Computed values

Task: estimate the r2SCAN+D3(BJ) result for C10H18Br2N4S2Sn in No. 2 (at 1 GPa) (remark: without LO-TO splitting).
Answer: ω_max(Γ) 3435 1/cm